compound  system  theory  shortest Bi-O distance (center to ligand) [Å]  longest Bi-O distance (center to ligand) [Å]  smallest O-Bi-O angle [degrees]  largest O-Bi-O angle [degrees]
gaseous Bi(OH)3⁺  doublet, cation of: trihydroxobismuth  ωB97X-D3(BJ)  1.977  2.149  61  100